First-principles data

Ba2 Hf2 O5 S1 [I4/mmm] (-2.25% uniaxial strain along [110]) was studied in GGA-PBE, where its volume per atom equals 16.2 Å³/atom.
InGaN2 [P3m1] was studied in r2SCAN meta-GGA, where its volume per atom equals 13.5 Å³/atom.
Ge6 Hf1 Si5 [Cm] was studied in GGA-PBEsol, where its volume per atom equals 20.7 Å³/atom.
B3 N4 Sc1 [P6̄m2] was studied in rev-vdW-DF2, where its volume per atom equals 10.8 Å³/atom.